Computed values

## otherwise clean Si(001)-2×1, strained by +1.5% in its plane, reaction Cl* + H* → HCl(g) (recombinative desorption) at the two atoms of one dimer (Si-Cl and Si-H), 2.44 nm² cell
r2SCAN+rVV10 results
remark: not checked against measurements
reaction energy including product desorption: 2.95 eV
ΔE_rxn (adsorbed products, before desorption): 2.84 eV
energy needed to release the adsorbed product into the gas phase: 0.10 eV